crystal	space group	functional	remark	result
Zn₄Rh₂Ni	I4/mmm	DFT (r2SCAN)	-	Ni 3d orbital occupancy per atom 9.1; EF-referenced center of mass of the occupied Ni 3d partial DOS -1.42 eV; Rh 4d orbital occupancy per atom 8.8; EF-referenced center of mass of the occupied Rh 4d partial DOS -2.33 eV; Zn 3d orbital occupancy per atom 10; EF-referenced center of mass of the occupied Zn 3d partial DOS -7.06 eV
Pb4SeCl6	Cm	hybrid DFT (HSE06)	-	calculated Eg (direct) 2.88 eV; calculated SOC-corrected band gap 2.33 eV; calculated lowest direct energy gap with spin–orbit effects 2.47 eV
Rh₅Hf₂P	Pbam	DFT (r2SCAN)	-	electric field gradient Vzz at Hf -8.18 ×10²¹ V/m²; ηQ(Hf) 0.03; magnitude of the Hf quadrupole coupling constant 667 MHz; highest Hf NQR frequency 143 MHz; electric field gradient Vzz at P 4.20 ×10²¹ V/m²; ηQ(P) 0.30
SnZnTi₆	P6̄m2	DFT (r2SCAN)	-	bandwidth of hyperbolic dispersion 0.00 eV; absorptive part ε2 of the interband dielectric function averaged from 800 to 2500 nm 49
Ga₄CuRuSc₂	Amm2	DFT (r2SCAN)	-	unscreened free-carrier plasma energy ħω_p 3.75 eV; lowest principal unscreened plasma frequency 2.84 eV; energy of the lowest plasmon mode 14.70 eV; solar absorptance of an opaque sample 44 %; visible light transmission (VLT) through a 10 nm film 24 %; bandwidth of hyperbolic dispersion 0.00 eV
DyPrLi₂O₂Se₂	P4mm	DFT (r2SCAN)	4f levels left out	energy above the convex hull 20 meV atom⁻¹; crystallographic density Dx 5.93 g/cm3
Cd₂PCl₂	P2₁/c	r²SCAN+SOC	-	r2SCAN-calculated gap including spin-orbit effects 1.85 eV
C₆H₅N₃O	P2₁/c	r²SCAN+rVV10	-	C 2p orbital occupancy per atom 2.5; barycentre of the filled part of the C 2p band referenced to the valence band edge Ev -5.37 eV; H 1s orbital occupancy per atom 0.6; barycentre of the filled part of the H 1s band referenced to the valence band edge Ev -7.16 eV; O 2p orbital occupancy per atom 4.7; barycentre of the filled part of the O 2p band referenced to the valence band edge Ev -3.53 eV